Calculated properties

* monoclinic Mg2SnGeN4 (space group Pc, #7): DFT (r2SCAN) enthalpy of formation -0.61 eV/atom
* GaAs: r²SCAN+rVV10 theoretical density 5.34 g/cm^3, energy above the lowest-energy combination of other phases -441 meV/atom, cohesive energy 3.49 eV/atom [expt.: density 5.32 g/cm³ (zincblende, 300 K), cohesive energy 3.26 eV per atom (bulk 3D crystal)]
* perovskite YScO3, (112) face: DFT (r2SCAN) surface energy γ 1.35 J/m2
* orthorhombic BaPtSn (space group Pnma, #62), point defect v_Ba^{0}: DFT (r2SCAN) net moment change per monovacancy (ΔM_vac) 0.00 Bohr magnetons